Task: estimate the PET-OMAD-S (machine-learned potential) result for a neutral Sr vacancy in SrCa2Al (space group P4/mmm) (32-atom cell, from the pure elements).
Answer: formation energy 0.49 eV

Q: What does TM give for the V(O)^0 defect (next to 1 Ir) in Sc2IrInO8 (space group Cmmm) (24-atom cell, from the pure elements) (remark: doubtful: it includes the strain energy of another functional's geometry)?
A: The formation energy is 2.14 eV.